Simulation summary

1. cubic caesium zirconium chloride [Fm-3m], neutral cesium vacancy defect, 36-atom host supercell: r2SCAN total spin moment ms of the cell 0.998 μB, largest local spin magnetic moment μ_spin 0.036 μB
2. orthorhombic Ta₃Nb₄N₇ [Amm2], nitrogen-site carbon (site 1 of 7), 14.3% C doping: PBEsol mean density of states in a window of roughly ±0.4 eV centred on EF 0.269 states/eV per atom
3. monoclinic ordered ZnGeP₁.₅Sb₀.₅ [C2]: r2SCAN incompressibility 74 GPa
4. monoclinic ordered ZrTa₀.₅Nb₁.₅N₃ [Pm], nitrogen-site phosphorus (next to 3 Nb and 3 Zr), sublattice concentration 1/12: r2SCAN substitutional energy 3.5 eV
5. tetragonal MgY₄Ga₃ [P4/mmm], neutral gallium vacancy defect (site 2 of 3), pure-element reservoirs, 32-atom supercell: r2SCAN formation enthalpy 2.6 eV
6. tetragonal TiRhCu [I4mm], neutral titanium vacancy defect, pure-element reservoirs, 27-atom supercell: PBEsol formation enthalpy 3.6 eV
7. tetragonal Rh₅Cu [P4/mmm], (110) slab, 7.6 Å thick layer: SOGGA mean density of states in a window of roughly ±0.2 eV centred on EF 1.794 states/eV per atom
8. cubic NaMoF₆ [Fm-3m], (001) slab, 8.3 Å thick layer: HSE06 (remark: doubtful: this k-mesh is coarse for a metal) conduction band minimum below the vacuum level 5.2 eV